{"formula": "the reaction Al(C2H5)3Cl* → Al(C2H5)2Cl* + C2H5* on Al/Ru-terminated RuAl(110)", "xc": "harmonic transition-state theory on optB88-vdW//rev-vdW-DF2", "remark": "the same calculation in rev-vdW-DF2 missed its lab check on barriers; a bond is so stretched that an adsorbate may be little more than its pieces", "log10 of the forward rate constant in s⁻¹ (200 °C)": 9.8, "log10 of the forward rate constant in s⁻¹ (300 °C)": 10.3, "log10 of the forward rate constant in s⁻¹ (400 °C)": 10.7}
{"formula": "HfO2(-111) (monoclinic, hydroxylated, terminal OH 2.3/nm², bridging OH 2.3/nm²)", "case": "band of the torsion of OH bonded to Hf (mixed with the motion of the slab's own bonds; one mode per cell) at the reacting site before the step O-H* + Si2Cl6 → O-Si(SiCl3)Cl2* + HCl (SiCl3 = trichlorosilyl), 1.3 nm² surface cell", "xc": "PBEsol", "remark": "such values missed their lab check in r2SCAN+rVV10; less sure, as it couples to atoms that were held", "harmonic wavenumber [cm-1]": 553}
{"formula": "low-density amorphous structure of InGaZnO4 at 4.75 grams per cubic centimetre", "case": "H atom (no metal; nearest O at 2.59 and 3.43 Å; H at 0.747 Å) at an O vacancy with two H 3.0 Å away (charge +1; as H2; the missing O was bonded to 1 Ga and 2 Zn; the metals nearest to the vacant site are Ga at 1.8 Å, Zn at 2.6 Å, Zn at 2.8 Å, In at 3.1 Å and Ga at 3.7 Å)", "xc": "r2SCAN", "remark": "not checked against measurements; a learned potential made the glass; the structure isn't a minimum in HSE06; this form is never the stable one in HSE06", "isotropic ¹H hyperfine coupling [MHz]": 3.7, "principal ¹H hyperfine value (smallest in size) [MHz]": 2.3, "principal ¹H hyperfine value (middle in size) [MHz]": 2.8, "principal ¹H hyperfine value (largest in size) [MHz]": 6.0}
{"formula": "HfZrO4", "sg": "Pc", "case": "Al on Hf's site next to F on O's site, polar orthorhombic phase, Hf and Zr in alternate (001) planes, charge -1, spin 1/2, on the O site with 2 Hf and 1 Zr at a mean 2.11 Å, about C1 symmetry, nucleus: Zr with 6 O at 2.05 to 2.25 Å and 1 F at 2.56 Å, with the most spin", "xc": "PBEsol on HSE06 geometries", "remark": "hardly checked against measurements for such a metal; much of the isotropic part may be the PAW potential's error; the isotropic part is numerically unsure by about 3 MHz; the orbital term is left out, and may be large; the isotropic part lacks core polarization", "isotropic ⁹¹Zr hyperfine coupling a [MHz]": 21.5}